First-principles data

According to DFT (r2SCAN), Y5InSi2 in I4/mcm has an energy above the convex hull of 0.0 meV atom⁻¹, a cohesive energy (E_coh) of 4.75 eV/atom, a D(EF) of 0.57 per eV per atom and an unenhanced Sommerfeld coefficient γ of 10.72 mJ/(mol K²).
According to DFT (r2SCAN), La3Si in Cmcm has an EFG Vzz (Si) of -1.43 ×10²¹ V/m² and a ηQ(Si) of 0.90.
According to r2SCAN with HSE06 band edges, Mn on Zn's site in Zn4V2O9 in P21 (site 2a at 0.28 0.7 0.39, in the growth that favours it most) has a defect formation enthalpy with the Fermi energy at midgap of 0.31 eV.
At the r2SCAN+rVV10 level, I41md NbAs(001) on P6/mmm ScB2(10-11) (remark: the work of separation and contact potential missed their lab checks) shows an interface separation energy of 1.75 J/m2 and a work function of NbAs minus that of ScB2 of 0.59 eV.
According to r2SCAN+rVV10, Ba6Au2Ga in Fmmm has a net magnetic moment μ of 0.00 μB per atom.
According to DFT (r2SCAN), the 197Au Mössbauer spectrum of Ba6RhAgAu in P-31c has a nuclear quadrupole splitting of Au of -0.30 mm/s, an EFG Vzz (Au) of -2.80 ×10²¹ V/m² and a ηQ(Au) of 0.00.
According to HSE06 + spin-orbit coupling, AlGaAs (Al fraction 0.625)/InAlP (In fraction 0.5), (001) orientation, at the in-plane lattice constant of GaAs has a CBO (In0.5Al0.5P relative to Al0.625Ga0.375As) of -0.147 eV and a VBO (Al0.625Ga0.375As relative to In0.5Al0.5P) of 0.391 eV.
According to r2SCAN+rVV10, orthorhombic MgB7(011) with a trigonal SiO2(10-10) overlayer has an interface separation energy of 2.40 J/m2.
At the DFT (r2SCAN) level, the 193Ir Mössbauer spectrum of Sr2Rh2Ir in Immm shows a nuclear quadrupole splitting of Ir of 2.86 mm/s, an EFG Vzz (Ir) of 17.9 ×10²¹ V/m² and a ηQ(Ir) of 0.49.
At the r2SCAN + spin-orbit coupling level, SrInAsO in P63mc shows a S (undoped, 600 K) of -560 uV/K.
According to r2SCAN with HSE06 band edges, a vanadium-on-yttrium antisite in yttrium vanadate (YVO4) in I41/amd (in the growth that favours it most) has a defect formation enthalpy with the Fermi energy at midgap of 1.49 eV.
According to r2SCAN + spin-orbit coupling, TiFeCo2Ir2Ga2 in P-4m2 has a MAE/V of -2.02 MJ/m³ and a magnetic anisotropy energy (MAE) of -0.44 meV per magnetic atom.
At the DFT (r2SCAN) level, Pt2CoGe in Fmmm shows a ηQ(Co) of 0.55.
According to r2SCAN + spin-orbit coupling, conduction electrons in HfZr2Se6 in P-3m1 (remark: The undoped crystal's own electrons and holes change the coefficient by 10 μV/K or more up to 10¹⁹ per cm³ at 600 K and up to 10¹⁹ at 900 K, and the second set's often at heavier doping and lower temperature too. Those values hang on the gap, and on giving electrons and holes the same relaxation time. r2SCAN usually makes a gap too narrow. HSE06 gives these bands a gap of 0.82 eV) has a largest ratio of power factor to scattering time at room temperature of 16 ×10¹⁰ W/(m K² s), a largest ratio of power factor to scattering time at 600 K of 48 ×10¹⁰ W/(m K² s) and a largest ratio of power factor to scattering time at 900 K of 85 ×10¹⁰ W/(m K² s).
At the DFT (r2SCAN) level, CaAu2In in P63/mmc shows an EFG Vzz (Au) of -2.52 ×10²¹ V/m² and a ηQ(Au) of 0.00.
According to HSE06 + spin-orbit coupling, BaAg2SnTeS3 in P1 has an undoped Seebeck coefficient along the best-conducting direction at 600 K of -78 uV/K and an intrinsic Seebeck coefficient along the second most conductive axis at 600 K of -133 uV/K.
According to r2SCAN with HSE06 band edges, zirconium-site niobium (Nb_Zr) in cubic trizirconium tetranitride (in equilibrium with the phases into which the crystal would decompose) has a defect formation enthalpy with the Fermi energy at midgap of 0.09 eV.
At the r2SCAN with HSE06 band edges level, Mn on Zn's site in ZnWN2 in P63/mmc (in equilibrium with the phases into which the crystal would decompose) (remark: Its formation energy is below zero at every Fermi level, so either the crystal takes up this defect in bulk, or a competing phase that would limit it isn't listed) shows a defect formation energy of the 0 charge state for EF at the valence band edge of -0.11 eV.
According to HSE06 + spin-orbit coupling, conduction electrons in beta-thorium orthosilicate (remark: The electrons are so heavy that they may hop rather than move in bands, which the calculation assumes) has a largest ratio of power factor to scattering time at room temperature of 6.4 ×10¹⁰ W/(m K² s), a largest ratio of power factor to scattering time at 600 K of 7.5 ×10¹⁰ W/(m K² s) and a largest ratio of power factor to scattering time at 900 K of 7.1 ×10¹⁰ W/(m K² s).
At the r2SCAN+rVV10 level, Ba4RhCl3 in P2/c shows a closest Ba–Rh contact distance of 2.86 Å and a closest Ba–Cl contact distance of 3.13 Å.
At the r2SCAN+rVV10 with HSE06 band edges level, Fm-3m GeTe(110) on Pnma LaInO3(001) (remark: this method missed its lab check) shows a CBO (GeTe relative to LaInO3) of -1.22 eV.
According to DFT (r2SCAN), MgNi6In5 in Immm has a ħω of the lowest plasmon of 12.56 eV and a hyperbolic window width of 0.00 eV.
At the r2SCAN shifted to the HSE06 gap level, Cm4TiO4Se4 in C2/m shows an α_dir(589 nm) of 11 per μm.
According to r2SCAN + spin-orbit coupling, FeIn2AlO6 in R3 has an orbital magnetic moment of iron with spins along [−0.04 1 −0.01] of 0.016 μ_B and an orbital magnetic moment of iron with spins along [1 0.53 0.12] of 0.015 μ_B.